Calculated properties

crystal; symmetry; case; functional; remark; result
Sc₄InAl; P6̄m2; -; SOGGA; -; calculated band gap 0.00 eV
ZrSeTe; P6₃mc; -; rVV10; -; E_f -1.07 eV/atom
Cd₅HgSe₆; P31m; -; r²SCAN; -; "theoretical density 5.888 g cm⁻³; average distance from each atom to its closest neighbor 2.659 Å; cell parameter a 7.531 Å; c lattice constant 7.099 Å; Cd–neighbour distance averaged over the 4 closest atoms 2.659 Å; Hg–neighbour distance averaged over the 4 closest atoms 2.682 Å"
KNbO₃; Pm; Hf_{K}, on 1 of 6 sublattice sites; DD-r2SCANH; -; "calculated largest gap near EF 3.829 eV; calculated highest occupied to lowest unoccupied eigenvalue gap 0.000 eV"
CdSnZn2Te4; C2/m; (100) surface, 6.8 Å film; HSE06; -; N(E) within ~0.2 eV of EF 0.100 states/eV per atom
Hf₃Zr₃CN₅; Pmm2; V_{N}[0] (site 5 of 5), 24-atom simulation cell, with respect to the elemental phases; r2SCAN+rVV10; doubtful: it includes the strain energy of another functional's geometry; formation energy 3.82 eV
ZrRuPdGa; I-4m2; -; r2SCAN+D3(BJ)-ATM; -; cell volume per atom 15.7 A^3/atom
IrCoCuAl; -; slab model of the (110) surface, approx. thickness 8 Å, Ni instead of the outermost Al; HSE03; -; magnetic moment 0.75 μB/atom
Ti₂Ag; I4/mmm; Ru_{Ag}, on 1 of 9 sublattice sites; PBEsol; -; N(E) within ~0.4 eV of EF 0.693 states/eV per atom
HgZn₃S₃Se; R3m; -; PBEsol; -; compression modulus 69 GPa
ZnCd₅Se₃TeS₂; Pm; -; HSE06; -; calculated band gap 1.35 eV
TaNbWMo; P4mm; -; LDA; -; "N(E) within ~0.2 eV of EF 0.621 states/eV per atom; ⟨vF⟩ 7.141 10⁵ m/s"